With one-shot HSE06 on r2SCAN+rVV10 orbitals and geometries, we obtain for a freestanding ZrO2 membrane with (010) faces and 6 cation layers, derived from the polar oIII polymorph (Pca2_1) (polar axis along c, 2 HCl adsorbed on each surface per 27 Å² cell) (remark: this method missed its lab check; sensitive to the arrangement of H; the k-mesh can miss a band edge) a mean bulk-based ionization potential (IP) of the top and bottom surfaces of 9.48 eV. With r2SCAN+rVV10, we obtain for a Pbcn Hf0.5Zr0.5O2 (111) slab in vacuum (4 cation layers) (pristine surface, alternating planes of hafnium and zirconium, indexed using lattice parameters 4.9, 5.7 and 5.2 Å) (remark: the same calculation in HSE06 missed its lab check; it may have no barrier to the lower form; only metastable; the k-mesh can miss a band edge) an IE from the bulk valence band edge (higher-E_vac face) of 7.77 eV and an IE from the bulk valence band edge (lower-E_vac face) of 7.65 eV. Calculations on an unsupported 4-cation-layer HfO2 (110) slab cleaved from the monoclinic P21/c phase (clean slab) with one-shot HSE06 on r2SCAN+rVV10 orbitals and geometries (remark: this method missed its lab check; the k-mesh can miss a band edge) yield a mean bulk-based ionization potential (IP) of the top and bottom surfaces of 6.98 eV. Calculations on a freestanding (0001)-oriented film of wurtzite GaN (P63mc, 3 cation layers thick) (2×2 cell, adsorbates: OH⁻ (positive face) and H⁺ (negative face), coverage 3 per 35 Å² on each face) with r2SCAN+rVV10 (remark: the same calculation in HSE06 missed its lab check; sensitive to the arrangement of H; the k-mesh can miss a band edge) yield an IE from the bulk valence band edge (P⁺ face) of 6.82 eV and an ionisation energy I from bulk E_v at the surface with negative bound charge of 4.40 eV. Calculations on a free-standing fluorite (Fm-3m) CeO2(111) slab with 2 cation layers (clean slab) with one-shot HSE06 on r2SCAN+rVV10 orbitals and geometries (remark: not checked against measurements; the k-mesh can miss a band edge) yield an ionisation potential averaged over the two faces of 7.08 eV. Calculations on an isolated TiO2(101) slab of 4 cation layers cleaved from bulk anatase (I41/amd) (2×1 cell, with 1 × (O replaced by 2 F) on each face per 39 Å² cell) with one-shot HSE06 on r2SCAN+rVV10 orbitals and geometries (remark: not checked against measurements; the k-mesh can miss a band edge) yield an ionisation potential averaged over the two faces of 9.52 eV. Calculations on an unsupported (100) thin film of β-phase (C2/m) Ga2O3 with a thickness of 6 cation layers (indexed with a = 12.2 Å, b = 3.0 Å, c = 5.8 Å, (2×1) slab, each surface with 4 adsorbed H2O per 35 Å²) with r2SCAN+rVV10 (remark: the same calculation in HSE06 missed its lab check; some molecules are loosely bound and turn easily; sensitive to the arrangement of H; the k-mesh can miss a band edge) yield a mean bulk-based ionization potential (IP) of the top and bottom surfaces of 6.72 eV. Calculations on a free-standing (0001) film of 4 cation layers cut from wurtzite (P63mc) AlN (2×2 cell, with 3 × (F⁻ added on the positive face and H⁺ added on the negative face) per 33 Å² cell) with r2SCAN+rVV10 (remark: the same calculation in HSE06 missed its lab check; sensitive to the arrangement of H; the k-mesh can miss a band edge) yield an IE from the bulk valence band edge (P⁺ face) of 9.37 eV and an ionisation energy I from bulk E_v at the surface with negative bound charge of 4.51 eV. With r2SCAN+rVV10, we obtain for a free-standing (100) film of 6 cation layers cut from θ (C2/m) Al2O3 (indexed on a 11.8 × 2.9 × 5.6 Å cell, at +2% biaxial strain, bare) (remark: the same calculation in HSE06 missed its lab check; the k-mesh can miss a band edge) a mean bulk-based ionization potential (IP) of the top and bottom surfaces of 6.96 eV. Calculations on free-standing rs-MgO(110) (bulk space group Fm-3m, thickness of 10 cation layers) ((2×2) surface cell of 50 Å², 2 HCl adsorbed per side) with one-shot HSE06 on r2SCAN+rVV10 orbitals and geometries (remark: not checked against measurements; sensitive to the arrangement of H; the k-mesh can miss a band edge) yield an ionisation potential averaged over the two faces of 8.24 eV, an EA (average of both surfaces) of 2.86 eV and a calculated bandgap (counting any surface states) of 5.38 eV. With one-shot HSE06 on r2SCAN+rVV10 orbitals and geometries, we obtain for a substrate-free HfO2 film 6 cation layers thick, cut parallel to the (101) plane of the tetragonal P42/nmc crystal (indexed on a 3.6 × 3.6 × 5.2 Å cell, bare, doped with 1 Y for Hf and 1 interstitial H per 45 Å² cell, dopants in the second cation layer) (remark: not checked against measurements; the doped film is only metastable; the k-mesh can miss a band edge) an ionization energy of the surface near the dopants of 7.75 eV, an ionisation potential of the surface furthest from the dopants of 7.22 eV, an electron affinity E_ea of the film face nearer the dopant atoms of 2.43 eV, an electron affinity (EA) at the face farther from the dopants of 1.90 eV and a calculated bandgap (counting any surface states) of 5.32 eV. Calculations on a free-standing (101) film of 6 cation layers cut from tetragonal (P42/nmc) Hf0.5Zr0.5O2 (indexed on a 3.6 × 3.6 × 5.2 Å cell, Hf and Zr in alternate planes, bare, doped with 2 La for Hf and 1 O vacancy per 45 Å² cell, dopants in the outermost cation layer) with r2SCAN+rVV10 (remark: not checked against measurements; the doped film is only metastable; the k-mesh can miss a band edge) yield an ionization energy of the surface near the dopants of 6.69 eV, an ionisation potential of the surface furthest from the dopants of 7.15 eV, an electron affinity E_ea of the film face nearer the dopant atoms of 2.35 eV, an electron affinity (EA) at the face farther from the dopants of 2.81 eV and a calculated bandgap (counting any surface states) of 4.34 eV.